crystal & space group & case & method & result \\
\hline
SnCdPb2Te4 & R3m, No. 160 & +1% uniaxial deformation along [0001] & HISS & volume 33 Å³/atom \\
AlGaInAs3 & P3m1, No. 156 & under uniaxial strain of +3% in the [0001] direction, other dimensions fixed & HSE & calculated smallest direct gap 0.779 eV \\
SrBa4Te5 & R-3m, No. 166 & - & rev-vdW-DF2 & formation energy -1.8 eV/atom \\
HgMg2Ge & Fm-3m, No. 225 & - & GGA-PBEsol & formation energy -0.2 eV/atom \\